crystal, case, functional, remark, result
"clean Si(001)-2×1, with one Sn atom in the nearest like top site that isn't bonded to the site", "reaction SiH2Cl2(g) → SiHCl2* + H* (dissociative adsorption) at the two atoms of one dimer (bare Si and bare Si), 2.36 nm² cell", r2SCAN+rVV10, -, length of the new Si-Si bond in the product 2.32 Å; length of the new H-Si bond in the product 1.49 Å
clean Si(001)-(2×1), "reaction Si2H6(g) → Si2H5* + H* (dissociative adsorption; Si2H5 goes to the Si atom and H to the As atom) at the two atoms of one dimer (bare Si and bare As), 2.36 nm² slab cell", r2SCAN+rVV10, its electronic state is in doubt, length of the new Si-Si bond in the product 2.35 Å; length of the new H-As bond in the product 1.51 Å
buckled-dimer p(2×2) phase of the clean (100) face of silicon, "reaction Si3H8 → Si2H5* + SiH3*, lateral cell area: 1.18 nm²", r2SCAN+rVV10, -, length of the new Si-Si bond in the product (shortest of 3) 2.31 Å; length of the new Si-Si bond in the product (longest of 3) 2.34 Å; length of the new Si-H bond in the product 1.62 Å
otherwise H-passivated 4H-SiC (0001) surface, "reaction SiH3* + H* → SiH2* + H2(g) (elimination from an adsorbed fragment; the group's H leaves with the other site's H, and its Si atom bonds to that site) at two neighbouring top atoms (Si-SiH3 and Si-H), periodic cell with a 0.98 nm² cross section", r2SCAN+rVV10, -, length of the new Si-Si bond in the product 2.45 Å
otherwise H-terminated Si(001)-(2×1), "reaction SiH2Cl2(g) → SiH2Cl* + Cl* (dissociative adsorption; SiH2Cl goes to the Si atom and Cl to the Ge atom) at neighbouring atoms of two dimers in one row (bare Si and bare Ge), 2.36 nm² slab cell", r2SCAN+rVV10, -, length of the new Si-Si bond in the product 2.35 Å; length of the new Cl-Ge bond in the product 2.19 Å
bare Si₀.₂₅Ge₀.₇₅(001)-2×1 surface, "reaction SiH3CH3(g) → SiH2CH3* + H* (dissociative adsorption) at the two atoms of one dimer (bare Si and bare Si), 2.51 nm² slab cell", r2SCAN+rVV10, one random arrangement of the alloy, length of the new Si-Si bond in the product 2.34 Å; length of the new H-Si bond in the product 1.49 Å
"Si(001)-(2×1):H with one Ga atom immediately below the reaction site, which is itself not part of the H coverage", "reaction SiHCl3(g) → SiHCl2* + Cl* (dissociative adsorption) at the two atoms of one dimer (bare Si and bare Si), 2.36 nm² slab cell", r2SCAN+rVV10, -, length of the new Si-Si bond in the product 2.33 Å; length of the new Cl-Si bond in the product 2.08 Å
Si(001)-(2×1) with H on the surrounding sites and one P atom in the nearest non-bonded equivalent top-layer site, "reaction SiH2Cl2(g) → SiH2Cl* + Cl* (dissociative adsorption) at the two atoms of one dimer (bare Si and bare Si), hydrogen-free phosphorus atom, 2.36 nm² lateral cell", r2SCAN+rVV10, -, length of the new Si-Si bond in the product 2.33 Å; length of the new Cl-Si bond in the product 2.08 Å